Q: What does derived from r2SCAN and from the RPA on formation and cohesion (on r2SCAN's orbitals) give for Ni5AlP (P4/mmm)?
A: The volumetric heat of formation (RPA, exothermic positive) is 6.43 kJ/cm³.

Q: What does derived from r2SCAN and from the RPA on formation and cohesion (on r2SCAN's orbitals) give for Rh2BeAl (P4/mmm)?
A: The volumetric heat of formation (RPA, exothermic positive) is 12.01 kJ/cm³.

Task: estimate the derived from r2SCAN and from the RPA on formation and cohesion (on r2SCAN's orbitals) result for RhIrAl2 (P4/mmm).
Answer: volumetric heat of formation (RPA, exothermic positive) 12.71 kJ/cm³

Task: estimate the derived from r2SCAN and from the RPA on formation and cohesion (on r2SCAN's orbitals) result for ScZnPS (P3m1).
Answer: volumetric heat of formation (RPA, exothermic positive) 10.69 kJ/cm³